{"formula": "TiCl4 adsorbed at the Al-terminated γ-TiAl(110) surface", "xc": "optB88-vdW//rev-vdW-DF2", "remark": "the same calculation in rev-vdW-DF2 missed its lab check", "ΔE_ads (negative for stable adsorption) [eV]": -2.50, "energy of formation from Ti(s), HCl(g) and H2(g) [eV]": -7.56}
{"formula": "Hf(NMe2)4 adsorbed on 4H-SiC(0001), with one OH on each top Si atom", "case": "not dissociated, surface concentration 1.02E14 cm-2", "xc": "HSE06-D3//r2SCAN+rVV10", "remark": "not checked against measurements; an idealized termination; at best metastable, as a reacted form is lower in r2SCAN+rVV10", "binding energy to the surface (negative if bound) [eV]": -0.85}
{"formula": "Hf(NMe2)4 adsorbed on hydroxylated monoclinic HfO2(-111), with 2.3 terminal OH, 2.3 bridging OH and 2.3 H2O per nm²", "case": "coverage 0.76 per nm², intact", "xc": "ωB97M-V//r2SCAN+rVV10", "remark": "not checked against measurements; at best metastable, as a reacted form is lower in r2SCAN+rVV10; a bond of the surface opens", "binding energy to the surface (negative if bound) [eV]": -1.85}
{"formula": "(benzene)(1,3-cyclohexadiene)ruthenium adsorbed on amorphous SiO2 with 2.1 OSiMe3 and 2.1 OH per nm²", "case": "not dissociated, surface concentration 0.69E14 cm-2", "xc": "HSE06-D3//r2SCAN+rVV10", "remark": "not checked against measurements; one small patch, and a learned potential made the glass; the surface is metastable, as it has a lower form", "binding energy to the surface (negative if bound) [eV]": -0.83}
{"formula": "NH3 over a complete fcc-hollow H adlayer on Ru(0001)", "case": "not dissociated, surface concentration 0.99E14 cm-2", "xc": "rev-vdW-DF2", "remark": "not checked against measurements", "binding energy to the surface (negative if bound) [eV]": -0.33}
{"formula": "SiHMe3 adsorbed on bare anatase TiO2(101)", "case": "not dissociated, surface concentration 0.86E14 cm-2", "xc": "ωB97M-V//r2SCAN+rVV10", "remark": "not checked against measurements", "binding energy to the surface (negative if bound) [eV]": -0.74}
{"formula": "NO adsorption on OH- and H-covered Si(100)-2×1, one OH and one H per dimer, all OH on the same side of the row", "case": "not dissociated, surface concentration 0.85E14 cm-2", "xc": "HSE06-D3//r2SCAN+rVV10", "remark": "not checked against measurements; at best metastable, as a reacted form is lower in r2SCAN+rVV10", "binding energy to the surface (negative if bound) [eV]": -0.21}
{"formula": "HF on a hydroxylated hexagonal La2O3(0001) slab with 10.0 surface OH per nm²", "case": "not dissociated, surface concentration 0.83E14 cm-2", "xc": "ωB97M-V//r2SCAN+rVV10", "remark": "not checked against measurements; one of several forms of this termination; the surface is metastable, as it has a lower form; at best metastable, as a reacted form is lower in r2SCAN+rVV10", "binding energy to the surface (negative if bound) [eV]": -0.96}